Within DFT-PBEsol, GaLuK2O4 in P2/m is found to have a m_e* of 0.32 m0. Ba2SrSO6 in Fm-3m was studied in optB88-vdW, where its V/N equals 14.0 Å³ per atom. GaBNP in P3m1 ((10-10)-plane biaxial strain: -1.5%) was studied in DFT-HSE06, where its calculated band gap E_g equals 1.48 eV. Within DFT-PBEsol, CsAg2RhF6 in R-3 is found to have a lowest zone-center optical phonon frequency (negative if imaginary) of 41.16 cm^-1, an average high-frequency dielectric constant of 3.299, a long-wavelength index of refraction (isotropic average) of 1.816 and a signed birefringence (n_ε − n_ω) of -0.023. In2AlP2As in P-3m1 (on the lattice of In2AlP2Sb) was studied in PBEsol+D3, where its density of states N(E) averaged over approximately E_F ± 0.2 eV equals 0.490 states/eV per atom. VTi2C3 in P-3m1 was studied in revTPSS, where its density of states N(E) averaged over approximately E_F ± 0.2 eV equals 0.335 states/eV per atom. NaTlSe2 in P-6m2 was studied in SCAN, where its ΔE_f equals -0.63 eV/atom. Within DFT-r2SCAN, Mn4CP in I422 is found to have a ρ of 6.582 g/cc, a ⟨d_NN⟩ of 2.298 Å, an a of 5.421 Å, a cell parameter along the c axis of 4.511 Å and an avg. NN distance at the P site (10 neighbors) of 2.307 Å. Al2GaN3 in I4/mmm was studied in DFT-r2SCAN (remark: without LO-TO splitting), where its highest phonon wavenumber at q = 0 (without LO–TO splitting) equals 745 cm^-1. Within MEAM (force field), Pt3Al in Pm-3m (-1.5% uniaxial strain along [111]) is found to have a lowest zone-center optical phonon frequency (negative if imaginary) of 128.4 cm^-1. FeCrB2 in Amm2 was studied in DFT-r2SCAN (remark: without LO-TO splitting), where its highest phonon wavenumber at q = 0 (without LO–TO splitting) equals 776 cm^-1. Within DFT-r2SCAN, CuCa3Sr in Pm-3m is found to have a ρ of 2.333 g/cc, a ⟨d_NN⟩ of 3.130 Å, an a of 5.781 Å and an avg. NN distance at the Cu site (6 neighbors) of 2.890 Å.